Computed values

We ran r²SCAN ΔSCF on r²SCAN+rVV10 geometries on a surface O atom (bonded to 3 Zn; 2.7 Å below the adsorbate-free surface's top heavy atom) beside intact adsorbed SiMe3Cl on fluorinated wurtzite ZnO(10-10), with 11.9 F per nm² (coverage 0.75 per nm²) (remark: its lab check passed, but had no case like this; the surface is metastable, as it has a lower form; at best metastable, as a reacted form is lower; a bond of the surface opens) and found that its O 1s binding energy (referenced to the vacuum level of the adsorbate-free surface, calibrated to one measured line) is 536.51 eV, its ΔE_B(O 1s) relative to the substrate line is -0.66 eV, its initial-state O 1s chemical shift referenced to the substrate signal is -0.91 eV and its relaxation contribution to the O 1s chemical shift with respect to the substrate peak is 0.25 eV.
We ran HSE06 ΔSCF on r²SCAN+rVV10 geometries on a surface O atom (bonded to 2 Hf, and to Al of the adsorbate; 0.7 Å below the adsorbate-free surface's top heavy atom) beside the adsorbed product of the step O-AlMe(OiPr)* + H2O → O-Al(OH)(OiPr)* + CH4 (earlier: AlMe2(OiPr) monomer binds at O-H and loses Me as CH4) on hydroxylated m-HfO₂(-111) with terminal and bridging OH coverages of 2.3 and 2.3 nm⁻² (surface coverage 0.76 nm⁻²) (remark: its lab check passed, but had no case like this; the product may have lower forms) and found that its O 1s binding energy (referenced to the vacuum level of the adsorbate-free surface, calibrated to one measured line) is 535.25 eV and its ΔE_B(O 1s) relative to the substrate line is 0.06 eV.
When a surface O atom (bonded to Si; accepting 3 H bonds from N; level with the adsorbate-free surface's top heavy atom) beside reacted Ta(NMe2)5 (turned into C10H31N5Ta (with H from the slab, with no bond to the surface)) on β-Si3N4(0001) with 6.0 OH and 6.0 NH per nm² (coverage 0.67 per nm²) is calculated with HSE06 ΔSCF on r²SCAN+rVV10 geometries (remark: its lab check passed, but had no case like this; the surface is metastable, as it has a lower form; other products may be lower), the O 1s binding energy (referenced to the vacuum level of the adsorbate-free surface, calibrated to one measured line) is 534.93 eV.
When a surface O atom (bonded to 3 Zr, and to Si of the adsorbate; 1.0 Å below the adsorbate-free surface's top heavy atom) beside intact adsorbed trisilylamine on hydroxylated monoclinic ZrO2(-111), with 4.5 bridging OH per nm² (coverage 0.75 per nm²) is calculated with r²SCAN ΔSCF on r²SCAN+rVV10 geometries (remark: its lab check passed, but had no case like this), the O 1s binding energy (referenced to the vacuum level of the adsorbate-free surface, calibrated to one measured line) is 534.95 eV, the ΔE_B(O 1s) relative to the substrate line is 0.29 eV, the initial-state O 1s chemical shift referenced to the substrate signal is 0.06 eV and the relaxation contribution to the O 1s chemical shift with respect to the substrate peak is 0.23 eV.
When a surface O atom (bonded to 3 La, and to Al of the adsorbate; 0.3 Å below the adsorbate-free surface's top heavy atom; one of 2 alike) beside the adsorbed product of the step O-H* + O-AlEt2* → (O)2AlEt* + C2H6 (earlier: AlEt3 monomer binds at O-H and loses Et as C2H6) on hexagonal La₂O₃(0001) hydroxylated to 10.0 OH groups/nm² (surface coverage 0.83 nm⁻²) is calculated with r²SCAN ΔSCF on r²SCAN+rVV10 geometries (remark: its lab check passed, but had no case like this; one of several forms of this termination; the surface is metastable, as it has a lower form; the product may have lower forms; a little less sure, as it converged slowly), the O 1s binding energy (referenced to the vacuum level of the adsorbate-free surface, calibrated to one measured line) is 532.54 eV.
When an O atom (in a molecule with no bond to the surface; bonded to H and C; donating an H bond to O) of intact adsorbed 2,2,6,6-tetramethyl-3,5-heptanedione (enol) on α-cristobalite SiO2(101) with 2.4 OSiMe3 and 2.4 OH per nm² (coverage 0.61 per nm²) is calculated with r²SCAN ΔSCF on r²SCAN+rVV10 geometries (remark: its lab check passed, but had no case like this; one of several forms of this termination), the O 1s binding energy (referenced to the vacuum level of the adsorbate-free surface, calibrated to one measured line) is 538.30 eV, the ΔE_B(O 1s) relative to the substrate line is 1.04 eV, the initial-state O 1s chemical shift referenced to the substrate signal is 1.30 eV and the relaxation contribution to the O 1s chemical shift with respect to the substrate peak is -0.26 eV.
We ran HSE06 ΔSCF on r²SCAN+rVV10 geometries on a surface O atom (bonded to 2 Ga, and to Sn of the adsorbate; 1.6 Å below the adsorbate-free surface's top heavy atom) beside the adsorbed product of the step O-Sn(NMe2)3* + H2O → O-Sn(NMe2)2(OH)* + HNMe2 (earlier: Sn(NMe2)4 binds at O-H and loses NMe2 as HNMe2) on amorphous InGaZnO₄ surface at a coverage of 6.9 OH per nm² (surface coverage 0.86 nm⁻²) (remark: its lab check passed, but had no case like this; one small patch, and a learned potential made the glass; the surface is metastable, as it has a lower form; the product may have lower forms) and found that its O 1s binding energy (referenced to the vacuum level of the adsorbate-free surface, calibrated to one measured line) is 535.16 eV and its ΔE_B(O 1s) relative to the substrate line is 0.63 eV.
We ran r²SCAN ΔSCF on r²SCAN+rVV10 geometries on an O atom (in CHO2, which has no bond to the surface; bonded to C; accepting 2 H bonds from N; one of 2 alike) of reacted HCOOH (split into CHO2 (with no bond to the surface) and H (on N)) on GaN(0001) with three NH₂ and one NH₃ per four outermost Ga atoms, one on each (surface coverage 0.95 nm⁻²) (remark: its lab check passed, but had no case like this; the slab has an unscreened polarization field; the slab's own field lowers the top's lines by roughly 0.2 eV against the substrate's; other products may be lower) and found that its O 1s binding energy (referenced to the vacuum level of the adsorbate-free surface, calibrated to one measured line) is 534.80 eV.
When a surface O atom (bonded to H and 2 Al, and to Al of the adsorbate; donating 2 H bonds to O; 0.1 Å below the adsorbate-free surface's top heavy atom; one of 2 alike) beside the adsorbed product of the step O-AlH2(NEtMe2)* + H2O → O-AlH(OH)(NEtMe2)* + H2 (earlier: AlH3(NEtMe2) binds at O-H and loses H as H2) on hydroxyl-terminated α-Al₂O₃(0001) at a bridging OH coverage of 15.3 nm⁻² (surface coverage 0.73 nm⁻²) is calculated with r²SCAN ΔSCF on r²SCAN+rVV10 geometries (remark: its lab check passed, but had no case like this; the product may have lower forms), the O 1s binding energy (referenced to the vacuum level of the adsorbate-free surface, calibrated to one measured line) is 535.87 eV, the ΔE_B(O 1s) relative to the substrate line is 1.63 eV, the initial-state O 1s chemical shift referenced to the substrate signal is 0.98 eV and the relaxation contribution to the O 1s chemical shift with respect to the substrate peak is 0.65 eV.
When a surface O atom (bonded to 2 Ti, and to Si of the adsorbate; 0.9 Å below the adsorbate-free surface's top heavy atom) beside intact adsorbed Si(nPr)(OMe)3 on anatase TiO₂(001) hydroxylated to 4.7 terminal OH groups/nm² (surface coverage 0.78 nm⁻²) is calculated with HSE06 ΔSCF on r²SCAN+rVV10 geometries (remark: its lab check passed, but had no case like this; the real surface's full reconstruction is left out), the O 1s binding energy (referenced to the vacuum level of the adsorbate-free surface, calibrated to one measured line) is 536.52 eV and the ΔE_B(O 1s) relative to the substrate line is 0.76 eV.
When a surface O atom (bonded to Ga, and to Mo of the adsorbate; 1.7 Å below the adsorbate-free surface's top heavy atom) beside intact adsorbed MoF6 on hydroxylated β-Ga2O3(010), with 5.8 terminal OH and 5.8 bridging OH per nm² (coverage 0.73 per nm²) is calculated with HSE06 ΔSCF on r²SCAN+rVV10 geometries (remark: its lab check passed, but had no case like this; at best metastable, as a reacted form is lower; a bond of the surface opens; less sure, as electrons probably drifted into a level that the hole pulls down), the O 1s binding energy (referenced to the vacuum level of the adsorbate-free surface, calibrated to one measured line) is 537.32 eV and the ΔE_B(O 1s) relative to the substrate line is 1.57 eV.
We ran RPBE ΔSCF on r²SCAN+rVV10 geometries on an O atom (bonded to H and C) of intact adsorbed HCOOH on Cu(100) (clean surface) (surface coverage 0.99 nm⁻²) and found that its O 1s binding energy (referenced to the Fermi level, calibrated to one measured line) is 533.65 eV.
We ran HSE06 ΔSCF on r²SCAN+rVV10 geometries on an O atom (bonded to C, and to Ge of the surface) of intact adsorbed CF3COOH on clean Ge(100)-p(2×2) with buckled dimers (surface coverage 0.78 nm⁻²) and found that its O 1s binding energy (referenced to the vacuum level of the adsorbate-free surface, calibrated to one measured line) is 535.61 eV.
We ran PBEsol ΔSCF on r²SCAN+rVV10 geometries on an O atom (in CHO2; bonded to C, and to Y of the surface) of reacted HCOOH (split into CHO2 (on Y) and H (on O)) on bare (111) surface of cubic bixbyite Y₂O₃ (surface coverage 0.52 nm⁻²) (remark: its lab check passed, but had no case like this; other products may be lower; less sure, as electrons probably drifted into a level that the hole pulls down) and found that its O 1s binding energy (referenced to the vacuum level of the adsorbate-free surface, calibrated to one measured line) is 537.12 eV and its ΔE_B(O 1s) relative to the substrate line is 3.08 eV.
We ran r²SCAN ΔSCF on r²SCAN+rVV10 geometries on a surface O atom (bonded to H and 3 In; 0.1 Å above the adsorbate-free surface's top heavy atom) beside reacted HBr (split into Br (on In) and H (on O)) on bare (111) surface of cubic bixbyite In₂O₃ (surface coverage 0.56 nm⁻²) (remark: its lab check passed, but had no case like this; other products may be lower) and found that its O 1s binding energy (referenced to the vacuum level of the adsorbate-free surface, calibrated to one measured line) is 537.05 eV, its ΔE_B(O 1s) relative to the substrate line is 2.11 eV, its initial-state O 1s chemical shift referenced to the substrate signal is 0.96 eV and its relaxation contribution to the O 1s chemical shift with respect to the substrate peak is 1.15 eV.
We ran PBEsol ΔSCF on r²SCAN+rVV10 geometries on an O atom (in C2CoNO3; bonded to N) of reacted Co(CO)3(NO) (split into C2CoNO3 (on Ir) and CO (on Ir)) on bare Ir(111) (coverage 0.98 per nm²) (remark: its lab check passed, but had no case like this; other products may be lower) and found that its O 1s binding energy (referenced to the Fermi level, calibrated to one measured line) is 531.45 eV.